Computed values

| crystal | symmetry | case | functional | remark | result |
|---|---|---|---|---|---|
| lead tin cadmium telluride (Pb3Sn2CdTe6) | C2/m, no. 12 | under 1.5 GPa | r2SCAN meta-GGA | doubtful: the gap is so narrow that the bands may be crossed or inverted | calculated direct band gap 0.756 eV |
| Cs4Au2PBi | Amm2, no. 38 | - | DFT (PBEsol) | - | formation energy per atom -0.44 eV/atom |